| crystal | space group | system | method | remark | result |
|---|---|---|---|---|---|
| Nb8Al | Fmmm | neutral Nb vacancy (next to 1 Al and 13 Nb), 36-atom cell, Al-rich | r2SCAN+SOC | doubtful: it includes the strain energy of another functional's geometry | formation enthalpy 2.87 eV |
| CaIrIn4 | Pmma | - | r2SCAN meta-GGA | - | volume 23.2 Å3/atom |
| monoclinic Ag4CuAl3 | P2/m, No. 10 | - | EAM (force field) | - | Voigt–Reuss–Hill shear modulus 32.79 GPa; isotropic Young's modulus in the Voigt–Reuss–Hill (VRH) scheme 89.51 GPa; Poisson's ratio (Hill) 0.365; longitudinal sound speed in the polycrystalline material 4.587 km s⁻¹; isotropic aggregate V_S 2.115 km s⁻¹; θ_D^el 279.7 K |
| cubic Ca6Sn2O | Fm-3m, No. 225 | (111) face, 11.2 Å thick layer | r2SCAN meta-GGA | - | average nearest-neighbour interatomic distance 2.634 Å; z_max − z_min of the slab's atomic positions 8.473 Å; minimum nearest-neighbour distance 2.401 Å |
| LaPdSi | P213 | Sr substituting for La, 1 in 8 | DFT (PBEsol) | - | average DOS within approximately ±0.4 eV of the Fermi level 0.557 states/eV per atom |
| monoclinic MoTlOI4 | C2, No. 5 | 2D form, 1L | HISS | not the ground state | net spin moment 0.14 μ_B/atom |
| trigonal Ca2PbBr6 | P-31m, No. 162 | (10-10) face, 6.3 Å thick layer | PET-OMat-S+D3(BJ) (machine-learned potential) | - | γ_surf 0.44 J/m² |
| rhombohedral Hf2PdNiSi2 | R3m, No. 160 | - | HISS | - | theoretical energy gap 0.76 eV |